Computed values

crystal & space group & system & method & ZPL position for electron capture by a center of charge +1 [eV] & Franck–Condon shift for electron capture at charge +1 [eV] & mean phonon energy E$_{ph}$ for capture of an electron by the +1 charge state [meV] & lower bound on the Huang–Rhys factor S for electron capture in charge state +1 & classical electron capture barrier ΔE$_b$ (initial charge +1) [eV] \\
\hline
YSc$_5$N$_6$ & C2/m & chromium dopant on a scandium site, site 4h at 0 0.17 0.5 & r2SCAN with HSE06 band edges & 0.79 & 0.53 & 58 & 9.1 & 0.03 \\